Computed values

CaMgP2O7 [P-1, no. 2] by r²SCAN → modulus of rigidity 47.0 GPa, Young's modulus E 118 GPa, Poisson's ratio (μ) 0.25, ρ 3.14 g/cm^3, bulk modulus (K) 71.3 GPa, elastic anisotropy (universal index) 1.4
Ba2Si3O8 [P2_1/c, no. 14] by r²SCAN → modulus of rigidity 34.1 GPa, Young's modulus E 86.8 GPa, Poisson's ratio (μ) 0.27, ρ 3.95 g/cm^3, bulk modulus (K) 63.3 GPa, elastic anisotropy (universal index) 0.25; vs expt.: density 3.93 g/cm³